TiC in Fm-3m, dissolved Sb, rich limits set by the pure elements or spontaneous vacancies, ignoring other compounds; r²SCAN (remark: not checked against measurements); Ti-rich equilibrium activation enthalpy of interstitial diffusion, with its most stable site as the zero of energy: 8.61 eV; C-rich equilibrium activation enthalpy of interstitial diffusion, with its most stable site as the zero of energy: 9.41 eV
reaction AlH2(Cp)* → AlH(Cp)* + H* on Al-terminated Ni2Al3(10-11); optB88-vdW//rev-vdW-DF2 (remark: the same calculation in rev-vdW-DF2 missed its lab check); energy of the activated complex relative to the reactant in the gas phase: -1.84 eV
the reactant complex of the gas-phase protolysis MoHCp2(OH) + H2O → MoCp2(OH)2 + H2, singlet; PW6B95-D3(BJ)//ωB97X-D3(BJ) (remark: not checked against measurements); relative enthalpy at 298 K (vs. separated reactants): -42.8 kJ/mol
C in Fd-3m, Cd on C's site, charge 0, spin 1, about C3v symmetry, nucleus: C with 4 C at 1.51 to 1.55 Å, 2.28 Å from the atom with the most spin, mean of 3 alike; DD-PBE0 on HSE06 geometries; isotropic HFCC for ¹³C: 12.2 MHz; ¹³C anisotropic hyperfine parameter b (A∥ = a + 2b): 1.93 MHz; N↑ − N↓ in the atom's Voronoi cell: 0.028 electrons
a-InGaZnO₄ model prepared by cooling at 270 K/ps, Ga atom (bonded to 4 O; 3.42 Å from the defect) at an O vacancy with one H 2.1 Å away (charge -1; as H on metal; the missing O was bonded to 1 Ga and 3 Zn; the metals nearest to the vacant site are Ga at 1.7 Å, Zn at 1.8 Å, Zn at 2.0 Å, Zn at 2.6 Å and Zn at 2.7 Å); r²SCAN (remark: such values missed their lab check; a learned potential made the glass; it may ionize in a larger cell; metals trap two of the electrons, and in HSE06 such forms are almost never as stable as charge +1; includes a lasting rearrangement of the glass); C_Q(⁷¹Ga): 20.5 MHz; EFG tensor asymmetry: 0.54
amorphous oxide with a metal composition of In:Ga:Zn = 2:2:1, O atom (neighbours Ga at 1.86 Å (which has 4 O), Ga at 1.88 Å (4 O), In at 2.18 Å (5 O)), pristine structure from quench run 6, 1 eV line broadening, absolute energy scale set by the measured peak of ZnO; r2SCAN with half a core hole (remark: such values missed their lab check; a learned potential made the glass); E_onset (O K-edge, σ = 0.25 Mb): 532.40 eV; O K-edge XAS centroid (528–548 eV): 539.20 eV; energy of the 1st of 2 peaks in the oxygen K-edge X-ray absorption spectrum: 539.1 eV; E_peak (O K-edge XAS, 2nd of 2 peaks): 546.1 eV
hafnium silicate in I4₁/amd, tetragonal, La–La defect pair (La_Hf–La_Hf), charge 0, spin 1, about C1 symmetry, nucleus: La with 8 O at 2.26 to 2.48 Å, part of the defect, 4.83 Å from the atom with the most spin; PBEsol on HSE06 geometries (remark: the defect's images may have set the spin's place); N↑ − N↓ in the atom's Voronoi cell: 0.021 electrons
gas-phase dissociative electron attachment e⁻ + NiH(iPr-amd) → Ni(iPr-amd)⁻ (rearranged) + H, iPr-amd: N,N'-diisopropylacetamidinato; B2GP-PLYP-D3(BJ)//ωB97X-D3(BJ) (remark: not checked against measurements; lacks the spin-orbit correction); thermodynamic threshold energy at 0 K: 1.69 eV
the aqueous equilibrium [NbO(C2H3O2)(OH)2(H2O)2] ⇌ [NbO(C2H3O2)(OH)3(H2O)]⁻ + H⁺, ligand, in any protonation state: acetate; DLPNO-CCSD(T)/CBS//B3LYP-D4 plus ωB97M-V/SMD solvation with no outer waters and a literature proton hydration energy (remark: the same calculation in ωB97M-V/SMD missed its lab check; the method's mean absolute error on like measurements is 4.4 log units); pKa (25 °C): 5.8
α-tin monoxide, Ti interstitial (Tiᵢ); HSE06 (remark: an unsure finite-size correction; a lower state may be missing; less sure for a partly filled d or f shell; a charge may not be stable; this method missed its lab check); Ec − ε(+2/+1): 0.10 eV
SiMe4 adsorbed on Si(111), with one Cl on each top Si atom, 0.87 intact molecules per nm²; RPBE-D3//r2SCAN+rVV10 (remark: not checked against measurements); electronic adsorption energy ΔE_ads, exothermic negative: -0.31 eV
the gas-phase reaction CoCp2 + Si(OCH3)(OSiH3)3 → Co(CH3O)Cp + Si(OSiH3)3(cyclo[CHCHCHCHCH]), second reactant: a molecular model of a methoxy group; surface modeled: silica; transition-state theory with Eckart tunneling on r2SCAN-D4//ωB97X-D3(BJ) (remark: not checked against measurements; another of the model's groups binds in the highest saddle, which may lie too low; needs a change of spin, so may be far slower; another path, which needs no crossing of spins, may set the rate); base-10 logarithm of the bimolecular rate constant in cm³/(molecule·s) at 100 °C for the quartet pathway in the high-pressure limit: -40.0; base-10 logarithm of the bimolecular rate constant in cm³/(molecule·s) at 200 °C for the quartet pathway in the high-pressure limit: -35.0; base-10 logarithm of the bimolecular rate constant in cm³/(molecule·s) at 300 °C for the quartet pathway in the high-pressure limit: -31.7; base-10 logarithm of the bimolecular rate constant in cm³/(molecule·s) at 400 °C for the quartet pathway in the high-pressure limit: -29.4